DFT results

With DFT-r2SCAN, we obtain for a film with its surfaces parallel to the (100) planes of Co4MnNi4 (about 11 Å thick (on the ordered crystal's own axes), with Pt for the outermost Ni) a net moment of 1.52 μB/atom.